TlMo6O17 (P-3m1): calculated and measured properties

Band gap: calculated: HSE06 0.00 eV; r2SCAN 0.00 eV; r2SCAN+U 0.00 eV | expt.: 0 eV (metallic, no gap)